DFT results

LaWSb3 [Pbcm]
functional: SevenNet-l3i5 (machine-learned potential)
bulk modulus B: 67 GPa

Cd₃SSe₂ [I4̄m2, No. 119]
functional: SevenNet-0 (machine-learned potential)
average volume per atom: 28.7 Å³/atom

AgInI₂ [I4/mcm, No. 140], +1% biaxial strain in the (110) plane
functional: DFT-r2SCAN
average volume per atom: 34.3 Å³/atom

RuOCl₂, 2D sheet, +2% biaxial strain in its plane
functional: PET-MAD-S 1.6 (machine-learned potential)
lowest optical phonon frequency at Γ (imaginary shown as negative): 133.6 cm-1